Computed values

## monoclinic hafnium oxide, In_Hf-La_Hf associate, -1 charge state, S = 1/2, symmetry close to C1
r2SCAN on HSE06 geometries results
remark: this charge is never the stable one
integrated spin density summed over all Hf sites: -0.02 electrons
integrated spin density summed over all In sites: -0.01 electrons
integrated spin density summed over all La sites: 0.03 electrons
integrated spin density summed over all O sites: 1.00 electrons

## ordered Hf₀.₅Zr₀.₅O₂ (Pc, No. 7), Sc_Hf-W_Hf associate, ferroelectric orthorhombic phase with alternating (001) planes of Hf and Zr, q = 0, S = 1/2, near-C1 symmetry
HSE06 hybrid DFT results
integrated spin density summed over all Hf sites: 0.01 electrons
integrated spin density summed over all O sites: 0.21 electrons
integrated spin density summed over all Sc sites: 0.00 electrons
integrated spin density summed over all W sites: 0.75 electrons
integrated spin density summed over all Zr sites: 0.03 electrons